O vacancy near the (11$\bar{2}$0)-oriented 4H-SiC/SiO$_{2}$ interface, distance to interface 1 = 0.6 Å, in a-SiO$_{2}$, Si coordination number 2 / DFT-r2SCAN (remark: one site in one model; one charge is only metastable; the same calculation in HSE06 missed its lab check) / ε(+2/+1) − E$_{VBM}$, 4H-SiC: -0.57 eV / ε(+1/0) − E$_{VBM}$, 4H-SiC: -0.09 eV